Simulation summary

| Compound | Space group | System | Theory | Remark | Result |
|---|---|---|---|---|---|
| H₂* dissociation to 2 H* on CH₂CHCH₂/Ir(211) at a coverage of 1.8 CH₂CHCH₂/nm² | - | 1.09 nm² cell | harmonic transition-state theory on rev-vdW-DF2 | this method missed its lab check on clean surfaces' barriers; the saddle is mainly another motion than the bond's breaking | log10 of the backward rate constant in s⁻¹ (300 °C, per site at unit coverages) -0.2; log10 of the reaction probability per collision from the gas (300 °C, if the layer doesn't block it) -2.1 |
| Si₀.₅Ge₀.₅(100)-(2×1) surface, each dimer atom capped by one F | - | etch step H(g) → H (on its neighbour Si), with the surface's Ge-Si parted (the first reaction of H• near the Ge-Si back bond of (*Si)2GeF2; once the site has reacted with 1 F2), near the site: one Si atom starts bonded to Si at 2.35, Ge at 2.39, Ge at 2.39, Ge at 2.40 Å, 1.22 nm² cell | RPBE//r²SCAN+rVV10 | not checked against measurements; its electronic state is in doubt; one random arrangement of the alloy | reaction energy (from the separated reactants to the product) -0.95 eV |
| bare β-Mo₂N-type tetragonal W₂N(001) | - | ordered monolayer of the carboxylic acid C7H6O2 (R-COOH → RCOO* + ½ H2, R = phenyl), 3.64 molecules per nm², 2 per cell | r²SCAN+rVV10 on rev-vdW-DF2 geometries | this kind of calculation missed its lab check; such changes were mostly too negative; a carboxylate has bent over, and binds through its carbon too; a ring has leant over, and binds through its carbons | change in work function on coating -1.04 eV |
| gaseous TaCl(NH2) | - | name: amidochlorotantalum | G0W0@ωB97X-D3(BJ)//ωB97X-D3(BJ) | not checked against measurements; a ground state's spin is unsure; spin-contaminated | binding energy of occupied level 1 (counted from the highest, with levels of like energy grouped) 7.0 eV; binding energy of occupied level 2 (counted from the highest, with levels of like energy grouped) 7.6 eV; binding energy of occupied level 3 (counted from the highest, with levels of like energy grouped) 7.7 eV; binding energy of occupied level 4 (counted from the highest, with levels of like energy grouped) 10.9 eV; binding energy of occupied level 5 (counted from the highest, with levels of like energy grouped) 12.0 eV; binding energy of occupied level 6 (counted from the highest, with levels of like energy grouped) 12.7 eV |
| gas-phase reaction of Ni(acac)2 with HCOOH giving Ni(HCOO)(acac) and acetylacetone (enol form) | - | Hacac: acetylacetone (enol), acac: acetylacetonate | ωB97X-D3(BJ) | a ground state's spin is unsure | Ni-O distance (new bond in the first product) 2.04 Å; Ni-O Mayer bond order (new bond in the first product) 0.96; Hirshfeld charge on the Ni in the first product 0.47 e |
| zinc telluride | F4̄3m, #216 | Cl_Te defect, net spin 1 μB at charge 0 and 0 μB at charge -1 | r²SCAN + one-dimensional multiphonon theory with HSE06 coupling | one charge is never the lowest (negative U); one vibration describes it poorly; from an extrapolated curve; other routes probably dominate; such values missed their lab check badly, and real capture can be far faster | direct multiphonon capture cross-section at 300 K (hole capture at charge -1) 7.3e-18 cm² |
| gas-phase ligand exchange Cu(acac)2 + SiH(CH3)3 → CuH(acac) + Si(CH3)3(OC(CH3)(CHC(CH3)(O))) | - | acac: acetylacetonate | PW6B95-D3(BJ)//ωB97X-D3(BJ) | not checked against measurements | reaction enthalpy at 298 K 99.2 kJ/mol |
| P penetration into Al₃Sc(111) (Al/Sc termination) | - | 1.1 P atoms/nm², from its most stable site on the surface to that up to 2.15 Å deep | RPBE on rescaled rev-vdW-DF2 geometries | not checked against measurements; the saddle leads to a state with a displaced host atom | overall barrier (without zero-point energy) 1.71 eV |
| amorphous indium-gallium oxide (1:2 In:Ga) | - | In atom (bonded to 6 O; 3.75 Å from the defect) at an O vacancy (charge +2; the missing O was bonded to 2 In and 1 Ga; nearest metals Ga at 2.2 Å, In at 2.5 Å, Ga at 2.5 Å, In at 2.9 Å and In at 3.5 Å) | LAK on r²SCAN geometries | such values missed their lab check, which had only other elements; a learned potential made the glass | quadrupole coupling C_Q of ¹¹⁵In 185 MHz |
| TaB2 | P6/mmm | interstitial Be | RPBE on r²SCAN geometries | not checked against measurements; it pushes an atom of B off its site | solution energy (against bulk Be) 4.53 eV |
| amorphous gallium-zinc oxide (2:1 Ga:Zn) | - | Ga atom (neighbours O at 1.83, 1.83 and 1.94 Å; H at 1.60 Å; nearest metal Zn at 2.80 Å; 1.6 Å from the defect) at an O vacancy holding one H (charge +1; as H on metal; the missing O was bonded to 2 Ga and 2 Zn; nearest metals Ga at 2.2 Å, Zn at 2.4 Å, Ga at 2.4 Å, Zn at 2.6 Å and Ga at 3.5 Å) | HSE06 on r²SCAN geometries | such values missed their lab check; a learned potential made the glass | quadrupole coupling C_Q of ⁷¹Ga 26.2 MHz; field-gradient asymmetry η 0.46 |
| monoclinic hafnium oxide | - | nearest-neighbor F_O–Nb_Hf pair, in its lowest form at each charge | HSE06 | not checked against measurements | relaxation volume (charge 0) 1.8 Å³ |
| 4H-SiC | P63mc | Al on C's site, on the quasi-cubic site of C, net spin 1 μB at charge +4 and 2 μB at charge +3 | HSE06 | it has rearranged away from the named sites; the spin is unsure; such energies were too low in their lab check | vertical emission energy if radiative (electron capture at charge +4) 1.71 eV; vertical photoionization energy (hole release from charge +4) 1.43 eV |
| Ge transport along the coincidence interface of Rh(111) with SiO₂(0001) (α-quartz, O-terminated) | - | matched at 13:4 surface cells, rotated by 13.9°, SiO2 strained by -1.5% and -1.5% | PBEsol | the same calculation in r2SCAN missed its lab check; an idealized interface; metastable, as the host can rebuild around the defect | energy of the Ge interstitial or interstitialcy above the most stable state of Ge there 0.71 eV |
| scission of Si₃H₈* into SiH₃SiH₂* and SiH₃* on Si-terminated TiSi₂ (111) in the C54 structure, precovered with 5.9 I atoms per nm² | - | 1.36 nm² cell | RPBE//rev-vdW-DF2 | the layer rearranges into a higher form than its reference, and a lower one may exist; the surface itself rearranges; the layer has a lower arrangement that the search missed | reverse activation barrier from the separately adsorbed products 1.39 eV |
| unmodified RuAl (110) surface | - | ordered monolayer of the carboxylic acid C12H24O3 (R-COOH → RCOO* + ½ H2, R = 11-hydroxyundecyl), 3.19 molecules per nm², 2 per cell | optB88-vdW on rev-vdW-DF2 geometries | this kind of calculation missed its lab check; r2SCAN+rVV10's magnetism here may be an artefact; such changes were mostly too negative; noisy by about 0.05 eV | change in work function on coating -1.06 eV |